With DD-PBE0 on HSE06 geometries, we obtain for Li on Ga's site next to interstitial Li in wurtzite GaN (P63mc) (charge 0, spin 1/2, about Cs symmetry, nucleus: Ga with 4 N at 1.94 to 1.95 Å, 4.36 Å from the atom with the most spin, mean of 2 alike) (remark: the isotropic part lacks core polarization) a Fermi contact term for ⁶⁹Ga of -11.3 MHz and an axial hyperfine coupling constant b of ⁶⁹Ga (with A∥ = a + 2b) of 1.12 MHz. Calculations on Ca on Ga's site next to Li on Ga's site in beta-Ga2O3 (C2/m) (charge -2, spin 1/2, on the Ga site with 4 O at a mean 1.84 Å and the Ga site with 6 O at a mean 2.00 Å, about C1 symmetry, nucleus: Ga with 6 O at 1.84 to 2.12 Å, 4.14 Å from the atom with the most spin) with HSE06 hybrid DFT (remark: the isotropic part lacks core polarization) yield a Fermi contact term for ⁶⁹Ga of -6.64 MHz and an axial hyperfine coupling constant b of ⁶⁹Ga (with A∥ = a + 2b) of 0.54 MHz.